DFT results

| Crystal | Case | Functional | Remark | Result |
|---|---|---|---|---|
| cation-codoped polar orthorhombic HfO2 containing La (3.12% of cation sites) and Nb (3.12% of cation sites) | stress-free, single Hf30LaNbO64 special quasirandom structure, lowest-barrier path found without constraints for polarization reversal in 32 formula units | LDA | not checked against measurements | energy barrier to polarisation reversal, ΔE_b 57.7 meV per formula unit |
| a free-standing (011) film of 5 cation layers cut from monoclinic (P21/c) HfO2 | bare | r²SCAN+rVV10 | the same calculation in HSE06 missed its lab check; the k-mesh can miss a band edge | bulk-referenced ionization potential on the side with the higher vacuum level 7.01 eV; bulk-referenced IP of the surface with the lower vacuum energy 6.43 eV |